DFT results

NbW7 [P4/mmm] by LDA (remark: doubtful) => density of states within about 0.2 eV of the Fermi level 0.383 states/eV per atom
1T-S2Ta [P-3m1] by r²SCAN => density of states within about 0.2 eV of the Fermi level 0.508 states/eV per atom, mean Fermi velocity 5.271 10⁵ m/s
NbPd2Ti [P4/mmm] by LDA => density of states within about 0.2 eV of the Fermi level 1.034 states/eV per atom, mean Fermi velocity 4.078 10⁵ m/s
OsSc2Zn3 [P4/mmm] by WC (remark: doubtful) => density of states within about 0.2 eV of the Fermi level 0.363 states/eV per atom